Simulation summary

1. LiAlSi3As4 (Pmc21): r²SCAN+rVV10 magnetization M 0.00 μ_B/atom
2. LaScPd2Bi2 (R3m): PBEsol magnetization M 0.00 μ_B/atom
3. ScIrSeS2 (Pnma): HSE06+D3 magnetization M 0.00 μ_B/atom
4. Ag3AsS4 (I-42m): HSE06 magnetization M 0.00 μ_B/atom
5. Sr2TeF2 (I4/mmm): r²SCAN magnetization M 0.00 μ_B/atom
6. SrMg3SnN4 (P42/m): r²SCANh magnetization M 0.00 μ_B/atom
7. ScFeC2 (P4/nmm): r²SCAN magnetization M 0.00 μ_B/atom
8. Rb3Ca2VMo2O12 (C2): r²SCAN magnetization M 0.00 μ_B/atom
9. NbO2 (Pnma): r²SCAN magnetization M 0.33 μ_B/atom
10. TiNb3V7Mo (Cm): r²SCAN magnetization M 0.00 μ_B/atom
11. CdGeP2 (Pna21): r²SCAN magnetization M 0.00 μ_B/atom
12. Zr3C2Cl2 (P-3m1): r²SCAN magnetization M 0.00 μ_B/atom
13. Li8Cu3HgGe4 (P-43m): r²SCAN+rVV10 magnetization M 0.00 μ_B/atom
14. NiFeO3 (R-3): r²SCAN magnetization M 0.40 μ_B/atom
15. BiTaSe2 (P-6m2): r²SCAN+rVV10 magnetization M 0.00 μ_B/atom
16. TlCu2S2 (I4/mmm): r²SCAN+rVV10 magnetization M 0.00 μ_B/atom
17. RbKBa2Ti2Nb2O12 (Pm): r²SCAN magnetization M 0.00 μ_B/atom
18. CsGaSi7Te12 (R3): HSE06 magnetization M 0.00 μ_B/atom
19. AgPN2 (I-42d): HSE06 magnetization M 0.00 μ_B/atom
20. Cs2Pd3SnSe6 (R-3m): r²SCAN+rVV10 magnetization M 0.00 μ_B/atom
21. Ba3Sr3Au4Al4O10 (R3): r²SCAN magnetization M 0.00 μ_B/atom
22. Cs2MgSn (P63/mmc): r²SCAN+rVV10 magnetization M 0.00 μ_B/atom
23. Ti2PoO6 (C2/m): r²SCANh magnetization M 0.00 μ_B/atom
24. KBa2InTe3 (R3m): r²SCAN+rVV10 magnetization M 0.00 μ_B/atom